ZrAgSi (I4/mmm) / MACE-MPA-0 (machine-learned potential) / bulk modulus: 119 GPa
Al2AgAuO4 (P-6m2) / DFT (PBEsol) / bulk modulus: 182 GPa
BaCa3Rh6Cu2 (R3m) / MACE-MPA-0 (machine-learned potential) / bulk modulus: 95 GPa
Pd2Au3In2 (C2/m) / r2SCAN meta-GGA / bulk modulus: 134 GPa
K2Pd (P6/mmm) / PET-OMAD-S (machine-learned potential) / bulk modulus: 13 GPa
hexagonal diamond Sn (P63/mmc) / DFT (PBEsol) / bulk modulus: 42 GPa [experiment: Sn (β, I41/amd): bulk modulus = 58.2 GPa (293 K)]
Cd2HgS3 (Imm2) / r2SCAN meta-GGA / bulk modulus: 60 GPa
TiTaNbN3 (P3m1) / PET-OMat-S (machine-learned potential) / bulk modulus: 281 GPa
YIrAl (P-62m) / SevenNet-l3i5 (machine-learned potential) / bulk modulus: 121 GPa
La4BiAs2Te (Imma) / PET-OMat-S (machine-learned potential) / bulk modulus: 57 GPa
CaPt2GeSi (P4/nmm) / DFT (PBEsol) / bulk modulus: 129 GPa
Mn2Co3Si (P63/mmc), at the lattice parameters of Ti2Co3Si / r2SCAN meta-GGA / bulk modulus: 161 GPa
titanium diselenide (R-3m) / r2SCAN+D3(BJ) / bulk modulus: 37 GPa
Ir4Zn3In3 (P2/m) / r2SCAN meta-GGA / bulk modulus: 154 GPa
Ba6MgAu (I4/mmm) / PET-OMat-S (machine-learned potential) / bulk modulus: 11 GPa
Zn5Hg2Se7 (R3m) / PET-OMat-S (machine-learned potential) / bulk modulus: 50 GPa
SrNdPd2As2 (Imm2) / MACE-MPA-0 (machine-learned potential) / bulk modulus: 76 GPa
ordered MnAl0.5Ga0.5 (P4/mmm) / HISS (remark: doubtful) / bulk modulus: 73 GPa
Sr2AuBiO6 (C2/m) / MACE-MPA-0 (machine-learned potential) / bulk modulus: 81 GPa
C7H4I2Se (P21/m) / r2SCAN+D3(BJ) / bulk modulus: 12 GPa
Mg2Hg3ZnS6 (P3m1) / PET-OMat-S (machine-learned potential) / bulk modulus: 53 GPa
SrCuTeO6 (P-31m) / SevenNet-l3i5 (machine-learned potential) / bulk modulus: 59 GPa
ordered AlP0.625Sb0.375 (Amm2) / DFT (PBEsol) / bulk modulus: 72 GPa
SnPtS4 (P2/c) / PET-OMat-S (machine-learned potential) / bulk modulus: 43 GPa